Calculated properties

Nb4RuTa4 (I4/mmm, #139) by PET-OMat-S (machine-learned potential) -> bulk modulus 194 GPa
AlO2Rb (I-42d, #122) by GGA-PBEsol -> bulk modulus 73 GPa
MoP2V (P-3m1, #164) by PET-MAD-S 1.6 (machine-learned potential) -> bulk modulus 201 GPa
AuBiSe3Sr (P2_1/m, #11) by PET-MAD-S 1.6+D3(BJ) (machine-learned potential) -> bulk modulus 44 GPa
ordered Mg0.75Cd0.25Se0.25Te0.75 (Amm2, #38) by GGA-PBEsol -> bulk modulus 40 GPa
Ba3In7Mg2 (R-3m, #166) by PET-OMat-S (machine-learned potential) -> bulk modulus 32 GPa
Hf4NbN5 (I4/m) by SevenNet-l3i5 (machine-learned potential) -> bulk modulus 280 GPa
C3SiV4 (P6_3/mmc, #194) by GFN1-xTB (tight binding) -> bulk modulus 160 GPa
Au8LaPt4 (I4/mmm, #139) by HSE -> bulk modulus 144 GPa
Sc6Au5Ag (Cmmm) by GGA-PBEsol -> bulk modulus 111 GPa
AgAlCuS4Tl (I-4, #82) by DFT-LDA -> bulk modulus 76 GPa
Co3O8Tl2 (C2/m, #12) by PET-OMat-S (machine-learned potential) -> bulk modulus 140 GPa
ordered Ta0.5Nb0.5WCo3Ni3 (Imm2, #44) by GGA-PBEsol -> bulk modulus 276 GPa
AsAuBi (P2_13, #198) by GGA-PBEsol -> bulk modulus 89 GPa
Ti3Ir2NiIn2Al (Amm2) by PET-OMat-S (machine-learned potential) -> bulk modulus 142 GPa
CoNbRhV5 (Pmm2, #25) by GGA-PBEsol -> bulk modulus 226 GPa